Q: What does harmonic transition-state theory on r2SCAN+rVV10//rev-vdW-DF2 give for the reaction NH3* → NH2* + H* on Ru(10-15) precovered with 1.2 dmpd per nm² (1.69 nm² cell, dmpd: 2,4-dimethylpentadienyl) (remark: the same calculation in rev-vdW-DF2 missed its lab check on clean surfaces' barriers)?
A: The log₁₀ of the forward rate constant k_f (s⁻¹) at 200 °C is 4.6, the log₁₀ of the forward rate constant k_f (s⁻¹) at 300 °C is 6.0, the log₁₀ of the forward rate constant k_f (s⁻¹) at 400 °C is 6.9 and the log10 of the backward rate constant in site⁻¹ s⁻¹ at 300 °C and unit coverages is 0.6.

Task: estimate the harmonic transition-state theory on optB88-vdW//rev-vdW-DF2 result for the reaction Al(CH3CH(CH2)CH3)(dmap)* → Al(dmap)* + CH3CH(CH2)CH3* on Al-terminated Ni2Al3(10-11) (dmap: 1-dimethylamino-2-propoxide) (remark: the same calculation in rev-vdW-DF2 missed its lab check on barriers).
Answer: log₁₀ of the forward rate constant k_f (s⁻¹) at 200 °C 1.0, log₁₀ of the forward rate constant k_f (s⁻¹) at 300 °C 3.0, log₁₀ of the forward rate constant k_f (s⁻¹) at 400 °C 4.5 and log10 of the backward rate constant in site⁻¹ s⁻¹ at 300 °C and unit coverages 2.5

Q: What does harmonic transition-state theory on optB88-vdW//rev-vdW-DF2 give for the reaction MoO2(acac)2* → MoO2(acac)* + acac* on Mo(321) precovered with 5.4 CH3 per nm² (1.67 nm² cell, acac: acetylacetonate) (remark: the same calculation in rev-vdW-DF2 missed its lab check on clean surfaces' barriers; the layer rearranges into a higher form than its reference, and a lower one may exist; the barrier may be far too high, as the path may not begin at the reactant's lowest pose; the search may have missed a lower arrangement of the layer; DFT didn't follow the whole path; may be too fast, as any rise to the separated fragments isn't counted)?
A: The log₁₀ of the forward rate constant k_f (s⁻¹) at 200 °C is -0.8, the log₁₀ of the forward rate constant k_f (s⁻¹) at 300 °C is 1.6 and the log₁₀ of the forward rate constant k_f (s⁻¹) at 400 °C is 3.3.

Task: estimate the harmonic transition-state theory on rev-vdW-DF2 result for the reaction Rh(Me-amd)(CO)2* → Rh(CH3NC(CH3)NCH2)(CO)2* + H* on Rh(111) precovered with 10.2 O per nm² (1.57 nm² cell, Me-amd: N,N'-dimethylacetamidinate) (remark: this method missed its lab check on clean surfaces' barriers; may be too fast, as any rise to the separated fragments isn't counted).
Answer: log₁₀ of the forward rate constant k_f (s⁻¹) at 200 °C 7.5, log₁₀ of the forward rate constant k_f (s⁻¹) at 300 °C 8.7 and log₁₀ of the forward rate constant k_f (s⁻¹) at 400 °C 9.6

Task: estimate the harmonic transition-state theory on RPBE//rev-vdW-DF2 result for the reaction Ir(C2H4)2(acac)* → Ir(C2H4)2* + acac* on Ir(111) precovered with 5.0 C2H5 per nm² (1.61 nm² cell, acac: acetylacetonate) (remark: the barrier may be too high, as the path starts above the reactants' lowest state; DFT didn't follow the whole path; may be too fast, as any rise to the separated fragments isn't counted; the reactant is unbound in this method, so this means little).
Answer: log₁₀ of the forward rate constant k_f (s⁻¹) at 200 °C -44.0, log₁₀ of the forward rate constant k_f (s⁻¹) at 300 °C -34.4 and log₁₀ of the forward rate constant k_f (s⁻¹) at 400 °C -27.6

Q: What does harmonic transition-state theory on r2SCAN+rVV10//rev-vdW-DF2 give for SiHCl3* → SiCl3* + H* on the Si-terminated CoSi2(111) surface with 0.7 iPr-DAD/nm² preadsorbed (1.49 nm² cell, iPr-dad: 1,4-diisopropyl-1,4-diazabutadiene) (remark: the same calculation in rev-vdW-DF2 missed its lab check on clean surfaces' barriers; DFT didn't follow the whole path; may be too fast, as any rise to the separated fragments isn't counted)?
A: The log₁₀ of the forward rate constant k_f (s⁻¹) at 200 °C is 9.2, the log₁₀ of the forward rate constant k_f (s⁻¹) at 300 °C is 9.7, the log₁₀ of the forward rate constant k_f (s⁻¹) at 400 °C is 10.1 and the log10 of the reactive sticking coefficient at 300 °C, neglecting site blocking by the layer is -2.1.